DFT results

second intermediate in the aqueous cleavage of the Si-N bond of Si(NH2)F2-NHSiH3 (a cluster model of silicon nitride) by acid hydrolysis with H3O⁺, 3 further explicit waters, etchant at 1 mol/L, associative path; at this point: adduct | ωB97M-V/SMD//B3LYP-D4 | Si-N Wiberg bond order (bond to the leaving group): 0.74 | intrinsic atomic orbital charge on the central Si: 1.92 e | intrinsic atomic orbital charge on the leaving N: -1.18 e | Si-O Wiberg bond order (new bond): 0.69
amorphous InGaZnO4 of low density (4.75 g/cm³), O atom (bonded to 1 In and 2 Zn; 3.53 Å from the defect) at an O vacancy (charge +2; the missing O was bonded to 1 In, 1 Ga and 1 Zn; nearest metals In at 2.3 Å, Zn at 2.4 Å, Ga at 2.7 Å, Zn at 2.9 Å and Zn at 3.5 Å) | LAK on r²SCAN geometries (remark: such values missed their lab check; a learned potential made the glass; includes a lasting rearrangement of the glass) | quadrupole coupling C_Q of ¹⁷O: 3.78 MHz
Zn–O bond scission in Zn(OH)(H2O)2–OGa(OH)2(H2O) by the HF2⁻ ion in water (cluster model of In-, Ga-, Zn- or Sn-based oxides like IGZO or ITO), pathway with the entering group first bound to the metal, at 1 M etchant with 3 more explicit waters | ωB97M-V/C-PCM//B3LYP-D4 (remark: this method missed its lab check; the metal has fewer neighbors than in many solids, so may react far more easily than its film; the metal may hold too few waters; ωB97M-V's barriers on metals are below measured ones; forms with a further bridge, which can be much lower, were left out) | Gibbs energy barrier at 25 °C (largest rise from the reactants or any minimum reached first): 16.8 kJ/mol | log10 of the Eyring rate per bond in s⁻¹ (25 °C, 1 mol/L of etchant): 9.9
the reaction hfac* → CHC(CF3)O* + CF3CO* on Ru(0001), hfac: hexafluoroacetylacetonate | rev-vdW-DF2 (remark: not checked against measurements) | reaction energy (each species adsorbed separately): 0.08 eV
t-phase Hf0.5Zr0.5O2 (P42/nmc) with 12.5% Al (cation-site basis) and 3.12% compensating O vacancies (O-site basis), epitaxial constraint: polar phase (001), biaxial strain +2%, orientation of lowest energy for this phase, 1 SQS, Hf14Zr14Al4O62 | PBEsol (remark: not checked against measurements; the tetragonal cell is distorted, and is tetragonal only on average) | shortest edge of the pseudocubic cell: 4.993 Å | middle edge of the pseudocubic cell: 5.095 Å | longest edge of the pseudocubic cell: 5.322 Å
In in place of one Cu atom 4.1 Å below the Cu(111) surface | RPBE on rescaled rev-vdW-DF2 geometries (remark: the same calculation in rev-vdW-DF2 missed its lab check on pure metals) | substitution energy (In taken from gaseous InH3 minus 3/2 H2, Cu returned to solid Cu): -1.28 eV
parallel bilayer of SnSe2 on HfSe2 midway between AbC AbC and AbC BcA stacking, site letters run upward, cations lowercase and anions uppercase, layers constrained to equal in-plane lattice constants | optB86b-vdW (remark: not checked against measurements) | electrostatic potential step (vacuum above minus below): -44.5 mV
gas-phase protolysis Ru(C2H5)Cp(CO)2 + HI → RuCpI(CO)2 + C2H6 | PBE0-D3(BJ)//ωB97X-D3(BJ) (remark: the same calculation in ωB97M-V missed its lab check on transition metals' reaction enthalpies) | reaction enthalpy at 298 K: -144.8 kJ/mol
Ge(110):H (1 H per top Ge), etch step (*Ge)(*GeH)2GeH + MeOH(g) → (*Ge)(*GeH)2Ge(OCH3) + H2(g) (MeOH replacing H), lateral cell size: 1.36 nm² | transition-state theory on HSE06-D3(BJ)//r²SCAN+rVV10 with a ωB97M-V cluster correction (remark: r2SCAN+rVV10 missed its lab check on barriers) | log10 of the rate of crossing the barrier in s⁻¹ (from the gas at 1 Torr, per free site, 25 °C): -25.5 | log10 of the rate of crossing the barrier in s⁻¹ (from the gas at 1 Torr, per free site, 250 °C): -13.5 | log10 of the rate of crossing the barrier in s⁻¹ (from the gas at 1 Torr, per free site, 600 °C): -7.0 | log10 of the rate constant of crossing the barrier in s⁻¹ (from the adsorbed state, 25 °C): -18.9 | log10 of the rate constant of crossing the barrier in s⁻¹ (from the adsorbed state, 250 °C): -5.8
rutile GeO2 (P42/mnm, #136), Al-on-Ge substitution (Al_Ge), using elemental reference phases for the atomic chemical potentials | HSE06 (remark: not checked against measurements) | formation energy with Fermi level in mid gap: -2.92 eV | most stable charge with Fermi level in mid gap: -1 e | formation energy with Fermi level at valence band top (charge 0): -1.25 eV | formation energy with Fermi level at valence band top (charge -1): -1.01 eV
SiH2Cl2/ScSi(010) (Sc/Si-terminated, axis convention c < a < b) | RPBE//rev-vdW-DF2 (remark: the same calculation in rev-vdW-DF2 missed its lab check; some starts fell apart, so it may be short-lived) | adsorption energy (negative if bound): -1.57 eV | formation energy (against HCl(g), SiH4(g) and H2(g)): -2.99 eV
gaseous PtCl4, name: platinum tetrachloride | ωB97M-V//ωB97X-D3(BJ) | Cl 3p share of the extra electron's orbital in the relaxed anion: 54 % | Pt 5d share of the extra electron's orbital in the relaxed anion: 45 % | root-mean-square radius of the extra electron's orbital in the relaxed anion: 2.0 Å
reaction Al(C2H5)2(Cp)* → Al(C2H5)(Cp)* + C2H5* on Al/Ni-terminated NiAl(110) | harmonic transition-state theory on RPBE//rev-vdW-DF2 | log10 of the backward rate constant in s⁻¹ (300 °C, per site at unit coverages): 8.3 | log10 of the reaction probability per collision from the gas (300 °C): -11.7
hydrogen adatom on a free-standing trigonal-prismatic (2H) WSe2 monolayer | r²SCAN+rVV10 + SOC (remark: the same atoms are lower as another defect; such values missed their lab check) | transition level above valence band (+1/0): 0.47 eV | transition level below conduction band (+1/0): 0.94 eV | transition level relative to the vacuum level (+1/0): -4.62 eV | transition level above valence band (0/-1): 1.26 eV | transition level below conduction band (0/-1): 0.15 eV | transition level relative to the vacuum level (0/-1): -3.83 eV
gas-phase dissociative ionization e⁻ + Et2S2 → CH3CH2SSCH2⁺ (rearranged) + CH3 + 2 e⁻, parent molecule: diethyl disulfide | CCSD(T)//ωB97X-D3(BJ) (remark: not checked against measurements) | thermochemical threshold energy at 0 K: 10.24 eV
SiH2(NHtBu)2 adsorbed on Si0.5Ge0.5(100)-(2×1), with one Cl on each dimer atom, molecular adsorption, coverage 0.41 nm⁻² | RPBE-D3//r²SCAN+rVV10 (remark: not checked against measurements; one random arrangement of the alloy) | adsorption energy (negative if bound): -0.46 eV